Computed values

We ran r2SCAN+D4 on WTe2 (P-62c) and found that its barrier to sliding is 0.20 meV/Å² and its barrier to sliding, at the harder gap if there are two is 0.20 meV/Å². We ran r²SCAN on the (0001) surface of Na2PtAl2 (R-3m) and found that its work function is 2.47 eV. When Al2Zn3Sr (Cmmm) is calculated with DFT-LDA, the bulk modulus is 71 GPa. When the (100) face of NbTeCl (C2/m) is calculated with r2SCAN+D4, the surface energy is 0.12 J/m². When CuBaSeF (P4/nmm) is calculated with HSE, the theoretical band gap is 2.54 eV. When it is measured, the band gap is 3.0 eV (298 K, bulk sample, undoped). When the (110) face of HgMg2Te3 (Cmc21) is calculated with r2SCAN+rVV10, the ionization energy is 5.90 eV. We ran r2SCAN+U on the (101) surface of Ba3Fe2Ta6O21 (C2/c) and found that its surface energy is 1.00 J/m². When the (101) face of AuHf (Cmcm) is calculated with r²SCAN, the work function is 4.32 eV. We ran r²SCAN on the (10-12) face of RePdN2 (P63/mmc) and found that its work function is 5.16 eV. When V_{Cd}^{0} in ordered Cd0.2Zn0.8Te (P3m1) (μ_Cd at the Cd-rich limit) is calculated with r2SCAN+rVV10, the formation energy is 1.78 eV. We ran r2SCAN+rVV10 on CaMgTeSe (P21/m) and found that its density is 4.35 g/cm³, its energy above competing phases is 61 meV/atom and its cohesive energy is 3.95 eV/atom. When MgMnAuTe6 (Pca21) is calculated with r²SCAN, the largest atomic moment is 4.32 μB, the magnetisation is 0.00 T, the size of the spin polarisation at Fermi level is 0.00 % and the lead of parallel spins over the best other order is -22 meV per magnetic atom. When Ta3In2HS6 (P-3c1) is calculated with r2SCAN+rVV10, the magnetic moment is 0.00 μB per atom. When ordered SrGe0.25Si0.75O4H2 (P1) is calculated with HSE, the theoretical band gap is 6.51 eV. When HfSn3O8 (P2) is calculated with r2SCAN+rVV10, the shear modulus is 86 GPa and the Young's modulus is 227 GPa. When CdTi4As6O24 (P-1) is calculated with r²SCAN, the magnetic moment is 0.00 μB per atom. When ordered OsGe0.25Si0.75 (R3) is calculated with r²SCAN, the density is 13.81 g/cm³, the energy above competing phases is 54 meV/atom and the cohesive energy is 6.49 eV/atom. We ran r2SCAN+rVV10 on CsAsS6 (Pmn21) and found that its formation energy is -0.39 eV per atom. When AlZnPS (Pmc21) is calculated with r²SCAN, the shear modulus is 42 GPa and the Young's modulus is 108 GPa. When MgBeCl4 (Cmcm) is calculated with HSE, the theoretical band gap is 6.01 eV. When Mg2BeGa4Al2Te12 (C2) is calculated with r²SCAN, the shear modulus is 19 GPa and the Young's modulus is 49 GPa. We ran RPBE on the (010) face of GaSr3O (Imma) and found that its adsorption energy of N by RPBE is -0.86 eV. When PtIr2Cs2Ge3 (Cmcm) is calculated with r²SCAN, the bulk modulus is 34 GPa. We ran r2SCAN+rVV10 on Lu4BiSb3 (Pm-3m) and found that its formation energy is -1.14 eV per atom.